Calculated properties

Crystal	Case	Method	Remark	Result
Mo3Sc/ZrO2 gate stack	-	r2SCAN	a learned potential made the glass; this method failed a lab check: effective work function on HfO₂	effective work function 3.701 eV
Zn(0001) in contact with SiC(11−20) (4H structure)	-	r²SCAN+rVV10 with HSE06 band edges	-	electron barrier 1.44 eV
W(110) in contact with MgO(001) (rock salt type)	-	r²SCAN+rVV10	this method failed a lab check: a work of adhesion's change between two substrates	work of separation 0.89 J/m²; work of adhesion (at most twice the metal's surface energy) 0.89 J/m²; contact angle 140 degrees
Sb_As at the Al0.25Ga0.75As/GaAs(001) interface	sheet concentration of 0.78×10¹⁴ atoms/cm²	r2SCAN	-	segregation energy (from the interior of GaAs) 0.00 eV; segregation energy (from the interior of Al0.25Ga0.75As) -0.08 eV; shift of the band offsets (Al0.25Ga0.75As less GaAs) 0.00 eV
germanium replacing silicon at the interface between NiSi(212) and Si(001)	sheet concentration of 1.69×10¹⁴ atoms/cm²	HSE06	an idealized interface; the same calculation in r2SCAN failed its lab check	shift of the electron barrier (doped less clean) -0.01 eV
crystalline Ir3Ta/HfSiO4 gate stack, with 7 interfacial O atoms per nm²	-	r2SCAN	a learned potential made the glass	work function of the parted electrode 5.922 eV; unrelaxed work of separation 1.671 J/m²
P6_3mc BeO(11-20)/P3_221 SiO2(01-11)	-	r²SCAN+rVV10 with HSE06 band edges	-	valence offset (film less substrate) -0.44 eV; conduction offset (film less substrate) 1.29 eV
Fddd TiGe2(111)/Pnma BaCu2S2(001) junction	-	r²SCAN+rVV10	-	shortest distance across 2.29 Å; interface dipole -0.47 eV
ML PdSe2/VTe2	-	r²SCAN+rVV10 with HSE06 band edges	this method failed a lab check: a barrier's change between two contacts, against spectra	electron barrier 1.135 eV; hole barrier 1.11 eV
Al0.5Si0.5N1.17–ML WSe2 interface	-	r²SCAN with hybrid band edges	a learned potential made the glass; this method failed its lab check	electron barrier 1.005 eV; hole barrier 1.495 eV
IrTe2/GaN(10-10) interface	-	r2SCAN	-	interface energy 1.64 J/m²
ErSi/Si(001) interface, with segregated Be	-	r²SCAN with HSE06 band edges	this method failed its lab check; 4f levels left out	electron barrier 0.31 eV; hole barrier 0.81 eV